Q: What does evGW@r2SCAN give for SnAg₂BaS₄ (I222) ([010] axis strained uniaxially by -3.6%)?
A: The computed smallest direct gap is 2.587 eV.

Task: estimate the r²SCAN result for galena (PbS) (Fm3̄m) ((111)-plane biaxial strain: +2%).
Answer: lowest optical phonon at the zone centre (negative if imaginary) -40.80 cm⁻¹

Task: estimate the HSE result for Zn₃Hg₂S₂Se₃ (R3m).
Answer: computed band gap 0.77 eV

Task: estimate the r²SCAN result for Y₄S₂TeSeH₄ (C2/m).
Answer: density 5.227 g/cm³, mean distance to the nearest neighbour 2.444 Å, lattice constant a 17.01 Å, lattice constant b 3.839 Å, lattice constant c 6.663 Å and β of the conventional cell 113.0 °